Calculated properties

We ran DFT-r2SCAN on In2 Pd2 Sr1 (space group I4/mmm) and found that its energy width ΔE of the hyperbolic window is 0.00 eV and its average imaginary part of the interband relative permittivity (800–2500 nm) is 39.

When Al2 Bi1 Ga1 Se6 (space group C2/c) is calculated with r2SCAN+rVV10, the in-plane electron mass is 0.44 m₀, the m*$_{DOS}$ (electrons) is 1.1 m₀, the conduction-band effective DOS at 300 K is 2.9e+19 per cm³, the energy difference between the first and second conduction bands is 0.23 eV, the m$_{h}$* is 2.2 m₀ and the in-plane m$_{h}$* is 1.9 m₀.

When In4 Li1 Mn1 S8 (space group Cm) is calculated with DFT-r2SCAN, the Mn 3d contribution to N(E$_{F}$) in states per eV per Mn atom is 0.057, the In 5s contribution to N(E$_{F}$) in states per eV per In atom is 0.00, the In 5p contribution to N(E$_{F}$) in states per eV per In atom is 0.001 and the S 3p contribution to N(E$_{F}$) in states per eV per S atom is 0.018.

We ran r2SCAN+rVV10 on Ge1 Ni5 Se2 (space group I4/mmm) and found that its real relative permittivity (n² − k²) at 633 nm is -5.9 and its imaginary part of the dielectric function at 633 nm is 25.

We ran DFT-r2SCAN on Cu1 In3 Pd4 (space group P4/mmm) and found that its resistivity × MFP, worst axis is 14.1 ×10⁻¹⁶ Ω m².

We ran r2SCAN+rVV10 on La2YBi2 (space group P4/mbm) (remark: metallic, and in good metals electrons carry most of the heat) and found that its ratio of bulk to shear moduli (K/G) is 1.55, its longitudinal wave velocity is 3.56 km/s, its speed of sound (transverse waves) is 2.10 km/s, its Debye sound velocity v$_{D}$ is 2.33 km/s, its T$_{D}$ is 216 K and its minimum lattice thermal conductivity is 0.42 W/(m K).

We ran DFT-r2SCAN on LaCo2As2 (space group I4/mmm) and found that its logarithmic volume derivative of the magnetic moment is 0.46 and its bulk modulus of elasticity is 93.9 GPa.

We ran DFT-r2SCAN on Cu1 O32 W8 Y5 (space group C2) and found that its number of electrons in occupied 4d states per Y atom is 1.1, its DOS-weighted average of E − E$_{VBM}$ over occupied Y 4d states is -5.56 eV, its number of electrons in occupied 3d states per Cu atom is 9.7, its DOS-weighted average of E − E$_{VBM}$ over occupied Cu 3d states is -0.53 eV, its number of electrons in occupied 5d states per W atom is 3.1 and its DOS-weighted average of E − E$_{VBM}$ over occupied W 5d states is -6.57 eV.

We ran DFT-r2SCAN on Bi1 Nb2 Ti1 (space group Cmcm) and found that its number of electrons in occupied 6p states per Bi atom is 3.7 and its normalized first moment of the occupied Bi 6p projected density of states about E$_{F}$ is -3.55 eV.

We ran DFT-r2SCAN on P12 Pr5 Ru19 (space group P$\bar{6}$2m) and found that its E$_{form}$ is -0.89 eV per atom.

When Fe2Ni3 (space group Fdd2) is calculated with DFT-r2SCAN, the resistivity × MFP, worst axis is 13.1 ×10⁻¹⁶ Ω m² and the spin polarization of the current is 90 %.

We ran DFT-r2SCAN on Al1 Sb3 Zr2 (space group P$\bar{4}$m2) (remark: metallic, and in good metals electrons carry most of the heat) and found that its Wiedemann–Franz electronic thermal conductivity at 300 K is 24 W/(m K), its ratio of bulk to shear moduli (K/G) is 1.47, its longitudinal wave velocity is 5.14 km/s, its speed of sound (transverse waves) is 3.07 km/s, its Debye sound velocity v$_{D}$ is 3.40 km/s, its T$_{D}$ is 358 K and its minimum lattice thermal conductivity is 0.78 W/(m K).

We ran DFT-r2SCAN on La3(BO3)S3 (space group P-1) and found that its stiffness coefficient c$_{11}$ is 141 GPa, its stiffness coefficient c$_{12}$ is 54.9 GPa, its stiffness coefficient c$_{13}$ is 65.0 GPa, its stiffness coefficient c$_{22}$ is 147 GPa, its stiffness coefficient c$_{23}$ is 61.8 GPa and its stiffness coefficient c$_{33}$ is 139 GPa.

We ran r2SCAN+rVV10 on Bi2 Br9 Cs1 Rb2 (space group P$\bar{3}$m1) and found that its E$_{form}$ is -1.37 eV per atom.

We ran DFT-r2SCAN on Ca3 Pd1 Sn5 (space group P$\bar{6}$2m) and found that its unscreened intraband plasma energy is 4.22 eV, its smallest principal Drude plasma energy ħω_p is 3.67 eV, its energy of the lowest plasmon mode is 12.58 eV, its quasi-static Q$_{LSPR}$ (−ε$_{1}$/ε$_{2}$) at 633 nm is 0.16, its solar absorptance of an opaque sample is 41 % and its visible light transmittance of a 10 nm film is 23 %.

When BaGaThN3 (space group P21/m) is calculated with r2SCAN shifted to the HSE06 gap, the computed absorption onset relative to the band gap is 0.68 eV, the threshold energy for direct absorption of 10 per micrometer is 3.70 eV, the direct-transition absorption coefficient α(589 nm) is 0.00 per μm and the ideal solar cell efficiency η (thickness L = 0.5 μm, direct absorption) is 5.9 %.

When In1 Rh4 Te8 (space group F$\bar{4}$3m) is calculated with r2SCAN+rVV10, the normalized first moment of the occupied Te 5s projected density of states about E$_{F}$ is -11.47 eV, the number of electrons in occupied 5p states per Te atom is 4.1 and the normalized first moment of the occupied Te 5p projected density of states about E$_{F}$ is -3.16 eV.

When Ca3Ag2In (space group P4/mmm) is calculated with DFT-r2SCAN, the Ca 3d contribution to N(E$_{F}$) in states per eV per Ca atom is 0.57, the Ag 4d contribution to N(E$_{F}$) in states per eV per Ag atom is 0.027, the In 5s contribution to N(E$_{F}$) in states per eV per In atom is 0.043 and the In 5p contribution to N(E$_{F}$) in states per eV per In atom is 0.54.

We ran DFT-HSE06 on Cl3 Cs2 Cu1 (space group C2/c) and found that its computed band gap E$_{g}$ is 4.35 eV.

We ran r2SCAN+rVV10 on C$_{16}$H$_{14}$N$_{2}$O$_{4}$S (space group P$\bar{1}$) and found that its number of electrons in occupied 2p states per N atom is 3.5, its DOS-weighted average of E − E$_{VBM}$ over occupied N 2p states is -5.42 eV, its number of electrons in occupied 3p states per S atom is 1.5 and its DOS-weighted average of E − E$_{VBM}$ over occupied S 3p states is -7.33 eV.

We ran r2SCAN+U on Ac2 Cu1 O6 Pd1 (space group P2$_{1}$/c) and found that its E$_{form}$ is -2.31 eV per atom.

When Zr6IrAl2 (space group P-62m) is calculated with DFT-r2SCAN, the E$_{form}$ is -0.51 eV per atom.

We ran DFT-r2SCAN on VCr2Ru5 (space group Fmm2) and found that its V 3d contribution to N(E$_{F}$) in states per eV per V atom is 0.95, its Cr 3d contribution to N(E$_{F}$) in states per eV per Cr atom is 0.70 and its Ru 4d contribution to N(E$_{F}$) in states per eV per Ru atom is 0.86.

We ran DFT-r2SCAN on VPtAl2 (space group P4/mmm) and found that its logarithmic volume derivative of the magnetic moment is 1.01 and its bulk modulus of elasticity is 159 GPa.

We ran r2SCAN+rVV10 on Br9 Os2 Rb3 (space group P6$_{3}$/mmc) and found that its VB1–VB2 splitting is 0.00 eV.

We ran DFT-r2SCAN on Pt1 Ru1 V2 (space group Cmmm) and found that its E$_{form}$ is -0.46 eV per atom.

When Ir1 Mg1 O6 Pt1 (space group P$\bar{3}$1c) is calculated with DFT-r2SCAN, the m*$_{DOS}$ (electrons) is 10 m₀, the conduction-band effective DOS at 300 K is 8.1e+20 per cm³, the separation between the lowest conduction band and the next one of the same spin is 0.00 eV, the m$_{h}$* is 4.0 m₀, the valence-band density-of-states effective mass is 6.1 m₀ and the hole effective density of states (Nv) at 300 K is 3.8e+20 per cm³.

When Ag2 F4 Pd1 (space group P2$_{1}$/c) is calculated with DFT-r2SCAN, the electron effective mass m* is 1.80 m₀.

When P2 Pt7 Sn1 (space group I4/mmm) is calculated with DFT-r2SCAN, the nearest-neighbour bond length d(Pt–P) is 2.42 angstrom and the nearest-neighbour bond length d(Pt–Sn) is 2.78 angstrom.

When Ca2 Mg5 Y1 (space group I4/mmm) is calculated with DFT-r2SCAN, the principal EFG component V$_{zz}$ at the Ca site is -0.56 ×10²¹ V/m², the calcium electric field gradient (EFG) asymmetry parameter is 0.00, the magnitude of the Ca quadrupole coupling constant is 0.549 MHz, the highest nuclear quadrupole resonance frequency of calcium is 0.118 MHz, the principal EFG component V$_{zz}$ at the Y site is -1.90 ×10²¹ V/m² and the yttrium electric field gradient (EFG) asymmetry parameter is 0.00.

When Ba1 Ce1 O5 Ti2 (space group P4/mmm) is calculated with r2SCAN+U, the DOS at E$_{F}$ is 0.28 per eV per atom.

When Ag5 Ga4 Zn2 (space group C2/m) is calculated with DFT-r2SCAN, the volume-normalized absorption cross section of a small nanosphere in water (400–700 nm) is 9.1 μm²/μm³ and the volume-normalized absorption cross section of a small nanosphere in water (700–1350 nm) is 2.9 μm²/μm³.